Simulation summary

r²SCAN, with the LDA for the positron, unrelaxed predicts that CsCl-type TiFe (vacancy: Fe) has an iron vacancy positron lifetime of 171 ps.
two-component LDA, unrelaxed predicts that kagome Fe₃Sn₂ [R3̄m] (vacancy: Fe) has an iron vacancy positron lifetime of 192 ps.